HSE06 predicts that Rb2In2Se3S in Pm has a ΔE_mix vs. R-3m RbInS2 and R-3m RbInSe2 of 6.882 meV atom⁻¹.
r2SCAN gives RbInSeS in P2/m a ΔE_mix vs. R-3m RbInS2 and R-3m RbInSe2 of 13.77 meV atom⁻¹.